DFT results

According to r2SCAN, Zr3Rh2Pd (P4/mmm) has a position of the reflectivity dip of 460 nm and a reflectance R(λ_dip) of 30 %. According to r2SCAN+rVV10, Nb2PtSe2S4 (C2/m) has a NN Pt–S separation of 2.33 angstrom, a NN Pt–Se separation of 2.45 angstrom and a NN Nb–S separation of 2.49 angstrom. At the r2SCAN+U level, NaCaMgFeSi4O12 (C2) shows a m_h* at 10° from [10−1] of 2.8 m_0, a m_h* (∥ b) of 3.9 m_0 and a m_h* at 24° from [101] of 8.8 m_0. At the r2SCAN+rVV10 shifted to the HSE06 gap level, Li3Tl3ZnBr8 (R-3m) shows an ordinary-ray index of refraction at a wavelength of 589 nm of 2.08 and a n (E ∥ c, λ = 589 nm) of 2.23.